DFT results

Formula	Space group	Theory	CB-edge spin splitting Δ_c from HSE06 [meV]	HSE06 band-gap energy (SOC included) [eV]	HSE06 spin splitting at the valence band maximum [meV]	Rashba spin-orbit coupling parameter at the top of the valence band in HSE06 [eV Å]	Offset of the smallest direct gap above the band gap from the HSE06 hybrid functional with spin-orbit interaction [eV]	Valence-band-edge valley splitting calculated with HSE06 [meV]
ScHBrCl	Cmc21	HSE06 with spin-orbit coupling	7	3.80	0.000	0.00	0.10	0.000